Computed values

With r²SCAN, we obtain for V5W2Fe in I4/mmm a vanadium 3d occupation number per atom of 4.0, a DOS-weighted average of E − EF over occupied V 3d states of -1.61 eV, a tungsten 5d occupation number per atom of 5.1, a DOS-weighted average of E − EF over occupied W 5d states of -2.37 eV, an iron 3d occupation number per atom of 6.7 and a DOS-weighted average of E − EF over occupied Fe 3d states of -2.41 eV.